First-principles data

Sc2NiPt2Zn in Ibam by r²SCAN → DOS at the Fermi level (SOC included) 0.38 per eV per atom, cohesive energy including spin-orbit coupling 4.93 eV per atom
LaMgPt4Ga2 in R-3m by r²SCAN → DOS at the Fermi level (SOC included) 0.37 per eV per atom
ordered Hf1.5Zr0.5Ni in Fmm2 by r²SCAN → DOS at the Fermi level (SOC included) 0.72 per eV per atom, cohesive energy including spin-orbit coupling 5.79 eV per atom
La3Pt4Ga7 in C2/m by r²SCAN → DOS at the Fermi level (SOC included) 0.48 per eV per atom
Sc6Ag5Bi in Immm by r²SCAN → DOS at the Fermi level (SOC included) 0.77 per eV per atom
CoAu5 in P4/mmm by r²SCAN → DOS at the Fermi level (SOC included) 0.38 per eV per atom
Rb2CdNpO6 in Fm-3m by r²SCAN → DOS at the Fermi level (SOC included) 0.56 per eV per atom
Ni3Pd3Pt2 in Immm by r²SCAN → DOS at the Fermi level (SOC included) 1.26 per eV per atom
WMoB in Fmmm by r²SCAN → DOS at the Fermi level (SOC included) 0.59 per eV per atom
Ta3MoSe2S6 in Imm2 by r2SCAN+rVV10 → DOS at the Fermi level (SOC included) 0.31 per eV per atom
TbZnSn2 in P4/nmm by r²SCAN → DOS at the Fermi level (SOC included) 0.39 per eV per atom
CrNiSb2 in P-3m1 by r²SCAN → DOS at the Fermi level (SOC included) 0.45 per eV per atom
TlAg3VSe4 in P-43m by r2SCAN+rVV10 → DOS at the Fermi level (SOC included) 0.22 per eV per atom
Ti5Bi in Cmmm by r²SCAN → DOS at the Fermi level (SOC included) 0.84 per eV per atom
CaMgAu2Ga in I-4m2 by r²SCAN → DOS at the Fermi level (SOC included) 0.47 per eV per atom
Ba2AuIn4Sn3 in P-4m2 by r²SCAN → DOS at the Fermi level (SOC included) 0.33 per eV per atom